Computed values

r²SCAN on HSE06 geometries predicts that the aluminum vacancy complexed with a gallium substitutional on aluminum in alpha-Al₂O₃ [R3̄c, #167] (charge 0, spin 3/2, about C1 symmetry, nucleus: O with 3 Al at 1.86 to 1.93 Å, 3.28 Å from the atom with the most spin) (remark: a state with opposed spins is lower; the ground state is unsure) has a ¹⁷O quadrupolar coupling constant CQ of -11.3 MHz and a spin density integrated over the atom's Voronoi cell of 0.696 electrons. DFT-HSE06 predicts that Sc on Hf's site next to Zr on Hf's site in monoclinic HfO2 [P21/c] (charge 0, spin 1/2, about C1 symmetry, nucleus: O with 3 Hf at 2.04 to 2.18 Å, 2.71 Å from the atom with the most spin) (remark: the sign means little, as η is near 1) has a ¹⁷O quadrupolar coupling constant CQ of -1.43 MHz and a ηQ of 0.98.